Calculated properties

GeP₂ (space group No. 55), temperature: 300, bands: hse06, carriers: holes, doping: 19 | phonons at Γ and the response to a field (r2SCAN) | relative permittivity ε_r (static, AMSET input): 9.3 | effective polar phonon frequency in energy units: 35 meV
Th₃P₄ (space group No. 220) | phonons at Γ and the response to a field (r2SCAN) | relative permittivity ε_r (static, AMSET input): 34.5 | effective polar phonon frequency in energy units: 36 meV
CsNbCl6 (space group R-3), temperature: 300, bands: hse06, carriers: holes, doping: 19 | phonons at Γ and the response to a field (r2SCAN+rVV10) | relative permittivity ε_r (static, AMSET input): 7.3 | effective polar phonon frequency in energy units: 22 meV
ScTlSe₂ (space group No. 166), temperature: 600, bands: hse06, carriers: electrons, doping: 19 | phonons at Γ and the response to a field (r2SCAN+rVV10) | relative permittivity ε_r (static, AMSET input): 25.7 | effective polar phonon frequency in energy units: 22 meV
defect chalcopyrite Ga₂ZnTe₄, temperature: 300, bands: hse06, carriers: holes, doping: 19 | phonons at Γ and the response to a field (r2SCAN) | relative permittivity ε_r (static, AMSET input): 11.6 | effective polar phonon frequency in energy units: 24 meV
chalcopyrite ZnSiN₂, temperature: 300, carriers: electrons, doping: 19 | phonons at Γ and the response to a field (r2SCAN+rVV10) | relative permittivity ε_r (static, AMSET input): 9.1 | effective polar phonon frequency in energy units: 81 meV
antifluorite Li₂S | phonons at Γ and the response to a field (r2SCAN) | relative permittivity ε_r (static, AMSET input): 7.2 | effective polar phonon frequency in energy units: 58 meV
CuBe2BS4 (space group Pc), temperature: 300, bands: hse06, carriers: holes, doping: 19 | phonons at Γ and the response to a field (r2SCAN) | relative permittivity ε_r (static, AMSET input): 7.8 | effective polar phonon frequency in energy units: 74 meV
TlInSe2 (space group P63/mmc), temperature: 600, carriers: electrons, doping: 19 | phonons at Γ and the response to a field (r2SCAN+rVV10) | relative permittivity ε_r (static, AMSET input): 31.0 | effective polar phonon frequency in energy units: 19 meV
GaPN₂ (space group No. 7), temperature: 300, bands: hse06, carriers: holes, doping: 19 | phonons at Γ and the response to a field (r2SCAN) | relative permittivity ε_r (static, AMSET input): 9.5 | effective polar phonon frequency in energy units: 68 meV
Ba2AlNbO6 (space group Fm-3m), temperature: 600, bands: hse06, carriers: electrons, doping: 21 | phonons at Γ and the response to a field (r2SCAN) | relative permittivity ε_r (static, AMSET input): 28.0 | effective polar phonon frequency in energy units: 79 meV
kesterite-type ZnCu₂SiS₄, temperature: 300, bands: hse06, carriers: holes, doping: 19 | phonons at Γ and the response to a field (r2SCAN) | relative permittivity ε_r (static, AMSET input): 8.9 | effective polar phonon frequency in energy units: 41 meV